## Zr₃Pt₂AuAl₃ (P31m), neutral Au antisite on the Zr site, 54 atoms per supercell
DFT-PBEsol results
mean density of states in a window of roughly ±0.4 eV centred on E_F: 0.533 states/eV per atom